Task: estimate the r²SCAN+rVV10 result for wz-GaN:Zn,Ti with 25% Zn and 25% Ti as percentages of all cation sites (stress-free, Ga24Zn12Ti12N48 SQS supercell, one configuration).
Answer: density (ρ) 5.494 g cm⁻³, effective polar phonon frequency (⊥ c) 532 cm^-1 and effective polar-mode frequency along the c-axis 492 cm^-1

Q: What does r²SCAN+rVV10 give for Hf0.5Zr0.5O2 with the monoclinic P21/c structure and 12.5% cationic substitution by Ti (stress-free, Hf14Zr14Ti4O64 SQS supercell, one configuration)?
A: The density (ρ) is 7.625 g cm⁻³ and the effective polar optical phonon frequency is 335 cm^-1.

Task: estimate the r²SCAN+rVV10 result for Hf0.5Zr0.5O2 in the polar orthorhombic Pca2_1 structure with Al replacing 6.25% of the cations and O vacancies on 1.56% (compensating) and 1.56% (uncompensated) of the O sites (stress-free, Hf15Zr15Al2O62 SQS supercell, one configuration).
Answer: density (ρ) 7.998 g cm⁻³ and effective polar optical phonon frequency 295 cm^-1

Q: What does r²SCAN+rVV10 give for polar orthorhombic (Pca21) Hf0.5Zr0.5O2 with Ge on 6.25% of the cation sites ((001) film at +2% biaxial strain, one quasi-random Hf15Zr15Ge2O64 cell)?
A: The density (ρ) is 7.863 g cm⁻³ and the effective polar optical phonon frequency is 271 cm^-1.

Task: estimate the PBEsol result for randomly placed interstitial O atoms in WSi2 (space group I4/mmm) (5.8 per 100 lattice sites).
Answer: D_calc 9.65 g cm⁻³ and volume change relative to the perfect crystal with the same number of lattice sites (uncertainty at least 0.5 percentage points) 4.4 %

Q: What does PBEsol give for Ti36Al54C10 with an amorphous structure (quenched from the melt) (remark: some light atoms bonded to each other; a learned potential made the glass)?
A: The mass density (ρ_m) is 3.57 g cm⁻³.

Task: estimate the r²SCAN+rVV10 result for Pca2₁ HfO2 with 3.12% Sr on cation sites, compensated by vacancies on 1.56% of O sites ((111) film, biaxial strain ε = -2%, one quasi-random cation arrangement in a Hf31SrO63 cell).
Answer: density (ρ) 10.561 g cm⁻³ and effective polar optical phonon frequency 319 cm^-1

Task: estimate the r²SCAN+rVV10 result for polar orthorhombic (Pca21) HfO2 with Ce on 6.25% of the cation sites ((111) film at 0% biaxial strain, one quasi-random Hf30Ce2O64 cell).
Answer: density (ρ) 10.272 g cm⁻³ and effective polar optical phonon frequency 302 cm^-1

Task: estimate the r²SCAN+rVV10 result for monoclinic (P21/c) ZrO2 with Cr on 12.5% of the cation sites and compensating vacancies on 3.12% of the O sites (stress-free, one quasi-random Zr28Cr4O62 cell).
Answer: density (ρ) 5.698 g cm⁻³ and effective polar optical phonon frequency 355 cm^-1

Q: What does r²SCAN+rVV10 give for wurtzite ZnO with Mg on 50% of the cation sites ((0001) film at +1% biaxial strain, one quasi-random Zn24Mg24O48 cell)?
A: The density (ρ) is 4.279 g cm⁻³, the effective polar phonon frequency (⊥ c) is 456 cm^-1 and the effective polar-mode frequency along the c-axis is 403 cm^-1.

Task: estimate the r²SCAN+rVV10 result for tetragonal (P42/nmc) Hf0.5Zr0.5O2 with Ba on 6.25% of the cation sites and compensating vacancies on 3.12% of the O sites (clamped to the polar phase's (001) plane at +2% biaxial strain, in its own lowest orientation, one quasi-random Hf15Zr15Ba2O62 cell) (remark: the tetragonal cell is distorted, and is tetragonal only on average).
Answer: density (ρ) 7.844 g cm⁻³ and effective polar optical phonon frequency 251 cm^-1

Q: What does PBEsol on rescaled r²SCAN cells give for non-crystalline Zr61Ni39 (non-spin-polarized DFT) (remark: not checked against measurements; a learned potential made the glass)?
A: The mass per unit volume is 7.41 g cm⁻³.

Q: What does r²SCAN+rVV10 give for t-phase HfO2 (space group P42/nmc) (epitaxial constraint: polar phase (001), biaxial strain -2%, orientation chosen by lowest energy for this phase)?
A: The density (ρ) is 10.669 g cm⁻³ and the effective polar optical phonon frequency is 152 cm^-1.

Task: estimate the r²SCAN+rVV10 result for wurtzite GaN with Sc on 8.33% of the cation sites ((0001) film at +3% biaxial strain, one quasi-random Ga44Sc4N48 cell).
Answer: density (ρ) 5.642 g cm⁻³, effective polar phonon frequency (⊥ c) 508 cm^-1 and effective polar-mode frequency along the c-axis 486 cm^-1

Q: What does r²SCAN+rVV10 give for 12.5 cat.% V-doped tetragonal ZrO2 (P42/nmc) with compensating vacancies on 3.12% of cation sites (stress-free, Zr27V4O64 SQS supercell, one configuration) (remark: the tetragonal cell is distorted, and is tetragonal only on average)?
A: The density (ρ) is 5.674 g cm⁻³ and the effective polar optical phonon frequency is 279 cm^-1.

Task: estimate the PBEsol result for a random distribution of Si on the W sublattice of tungsten (space group Im-3m) (12.0 for every 100 atomic sites of the perfect crystal).
Answer: D_calc 18.1 g cm⁻³ and volume change relative to the perfect crystal with the same number of lattice sites (uncertainty at least 0.5 percentage points) -2.2 %

Task: estimate the PBEsol result for randomly placed interstitial C atoms in Co (space group P63/mmc) (6.2 per 100 lattice sites, begun with parallel moments).
Answer: D_calc 9.24 g cm⁻³ and volume change relative to the perfect crystal with the same number of lattice sites (uncertainty at least 0.5 percentage points) 3.8 %

Task: estimate the rev-vdW-DF2 result for solid Zn2(C11H17)2 (C11H17 has SMILES CCc1c(C)c(C)[c-](C)c1C) (molecular crystal, space group P-1, 2 formula units per primitive cell).
Answer: mass per unit volume 1.390 g cm⁻³

Task: estimate the r²SCAN+rVV10 result for w-AlN:La with La at 33.3% of cation sites ((0001) film, biaxial strain ε = -1%, one quasi-random cation arrangement in an Al32La16N48 cell).
Answer: density (ρ) 4.931 g cm⁻³, effective polar phonon frequency (⊥ c) 411 cm^-1 and effective polar-mode frequency along the c-axis 391 cm^-1

Q: What does r²SCAN+rVV10 give for wz-ZnO:Li,Al with 8.33% Li and 8.33% Al as percentages of all cation sites (stress-free, Zn40Li4Al4O48 SQS supercell, one configuration)?
A: The density (ρ) is 5.320 g cm⁻³, the effective polar phonon frequency (⊥ c) is 404 cm^-1 and the effective polar-mode frequency along the c-axis is 371 cm^-1.

Q: What does r²SCAN+rVV10 give for amorphous SiCN:H with a hydrogen content of 39 at.% (simulation cell Si36N22C28H54) (across 5 models of 140 atoms each) (remark: the glass is a bond-switching model)?
A: The density is 1.90 g/cm³.

Task: estimate the r²SCAN+rVV10 result for monoclinic (P21/c) HfO2 with Sn on 25% of the cation sites (stress-free, one quasi-random Hf24Sn8O64 cell).
Answer: density (ρ) 9.385 g cm⁻³ and effective polar optical phonon frequency 320 cm^-1

Q: What does r²SCAN+rVV10 give for Pca2₁ HfO2 with 6.25% Mg on cation sites, compensated by vacancies on 3.12% of O sites ((001) film, biaxial strain ε = +2%, one quasi-random cation arrangement in a Hf30Mg2O62 cell)?
A: The density (ρ) is 9.756 g cm⁻³ and the effective polar optical phonon frequency is 285 cm^-1.

Task: estimate the PBEsol result for chemical (antisite) disorder in Ni5Al3 (space group Cmmm) (degree of long-range order η = 0.76, 1 for perfect order, 0 for a random alloy) (remark: a cell changed shape, which a film might not allow).
Answer: D_calc 6.80 g cm⁻³ and volume change relative to the perfect crystal with the same number of lattice sites (uncertainty at least 0.5 percentage points) 1.3 %

Q: What does r²SCAN+rVV10 give for scandium-doped HfO2, monoclinic P21/c polymorph, 6.25% cation-site substitution, 1.56% of O sites vacant as compensation (in-plane lattice fixed to the polar phase's (001) plane at -3% biaxial strain, most stable orientation of this phase, one Hf30Sc2O63 special quasirandom structure)?
A: The density (ρ) is 10.187 g cm⁻³ and the effective polar optical phonon frequency is 371 cm^-1.

Task: estimate the r²SCAN+rVV10 result for ZrO2:Ti (Pca2₁, Ti on 12.5% of cation sites) ((111) film, biaxial strain ε = -2%, one quasi-random cation arrangement in a Zr28Ti4O64 cell).
Answer: density (ρ) 6.023 g cm⁻³ and effective polar optical phonon frequency 305 cm^-1

Q: What does r²SCAN+rVV10 give for lanthanum- and gadolinium-doped Pca2_1 ZrO2 with the two dopants on 3.12% and 3.12% of the cation sites respectively and 1.56% of the O sites vacant for charge compensation (stress-free, Zr30LaGdO63 SQS supercell, one configuration)?
A: The density (ρ) is 6.099 g cm⁻³ and the effective polar optical phonon frequency is 296 cm^-1.

Q: What does PBEsol give for chemical (antisite) disorder in hafnium disilicide (space group Cmcm) (degree of long-range order η = 0.76, 1 for perfect order, 0 for a random alloy) (remark: the lattice partly rebuilt itself on relaxing)?
A: The D_calc is 7.95 g cm⁻³ and the volume change relative to the perfect crystal with the same number of lattice sites (uncertainty at least 0.5 percentage points) is 2.8 %.

Task: estimate the PBEsol result for randomly distributed Ta vacancies in ditantalum nitride (space group P-3m1) (5% of Ta sites, equivalent to 3.0 per 100 total lattice sites).
Answer: D_calc 15.2 g cm⁻³ and volume change relative to the perfect crystal with the same number of lattice sites (uncertainty at least 0.5 percentage points) -1.0 %

Q: What does rev-vdW-DF2 give for solid Ti(C14H18)(Me)2 (C14H18 has SMILES CC1=C(C)C2=C(C)C(C)=C(C)C2=C1C) (molecular solid, space group: P21/c, formula units per primitive cell: 4)?
A: The mass per unit volume is 1.218 g cm⁻³ and the unique-axis lattice constant is 9.972 Å.

Task: estimate the r²SCAN+rVV10 result for ZrO2:Lu,Nb (12.5 and 12.5 cat%, respectively) in the monoclinic P21/c phase (stress-free, Zr24Lu4Nb4O64 SQS supercell, one configuration).
Answer: density (ρ) 6.367 g cm⁻³ and effective polar optical phonon frequency 338 cm^-1

Task: estimate the r²SCAN+rVV10 result for Pca2₁ ZrO2 with 3.12% Ca on cation sites, compensated by vacancies on 1.56% of O sites ((001) film, biaxial strain ε = 0%, one quasi-random cation arrangement in a Zr31CaO63 cell).
Answer: density (ρ) 5.904 g cm⁻³ and effective polar optical phonon frequency 302 cm^-1